Simulation summary

Formula	Space group	System	Theory	Result
tetragonal CoNi₃CuAl₅	P4mm, #99	Zn_{Ni} defect (site 1 of 3), substituted fraction x = 1/12	DFT-r2SCAN	density of states within about 0.4 eV of the Fermi energy 0.331 states/eV per atom; spin polarisation near the Fermi level 4.36 %; max. atomic spin moment ms 0.715 Bohr magnetons
orthorhombic Zr₂Hf₄SeS	Amm2, #38	-	DFT-HSE06	density of states within about 0.4 eV of the Fermi energy 0.434 states/eV per atom; VRH shear modulus G 64.43 GPa; VRH Young's modulus 165.7 GPa; largest normal-mode wavenumber at the simulation cell's Brillouin-zone center 284.8 cm^-1; ν_VRH 0.286; longitudinal sound velocity vl (polycrystalline) 4.488 km s⁻¹
tetragonal Co₂PtNi₂Al₅	P4mm, #99	V_{Al}⁰ defect (next to 8 Co), 40-atom supercell	HISS	density of states within about 0.4 eV of the Fermi energy 0.204 states/eV per atom
Y5Co2Si	Fmmm	Fe substituting for Co (site 1 of 2), 1 in 8	DFT-HSE06	density of states within about 0.4 eV of the Fermi energy 0.638 states/eV per atom; spin polarisation near the Fermi level 4.52 %; total spin moment per cell 5.885 Bohr magnetons; max. atomic spin moment ms 3.009 Bohr magnetons
orthorhombic Ti₉Ta₂Pd₁₆	Fmm2, #42	large pair separation	DFT-HSE06	density of states within about 0.4 eV of the Fermi energy 0.529 states/eV per atom
tetragonal SrPdSb	I4₁md, #109	V_{Sr}⁰ defect, 30-atom supercell	r2SCAN+SOC	density of states within about 0.4 eV of the Fermi energy 0.494 states/eV per atom
tetragonal LaAuN	P4/nmm, #129	-	DFT-PBEsol	density of states within about 0.4 eV of the Fermi energy 0.334 states/eV per atom
monoclinic Cu₂GeTe₃	Cc, #9	-	WC	density of states within about 0.4 eV of the Fermi energy 0.253 states/eV per atom
rhombohedral YPt₄Ga₂Al	R-3m, #166	-	DFT-PBEsol	density of states within about 0.4 eV of the Fermi energy 0.291 states/eV per atom
tetragonal Ba₂TiRuO₆	P4/mmm, #123	Ti_{Ba}⁰ defect, 30-atom supercell	r2SCAN+D3(BJ)-ATM	density of states within about 0.4 eV of the Fermi energy 0.197 states/eV per atom; spin polarisation near the Fermi level -67.07 %; total spin moment per cell 4 Bohr magnetons; max. atomic spin moment ms 0.911 Bohr magnetons
triclinic TaNbIr₄	P1, #1	-	OFR2	density of states within about 0.4 eV of the Fermi energy 0.652 states/eV per atom
MgW2O6	Pmn21	S substituting for O (site 1 of 4), 1 in 24	DFT-HSE06	density of states within about 0.4 eV of the Fermi energy 0.256 states/eV per atom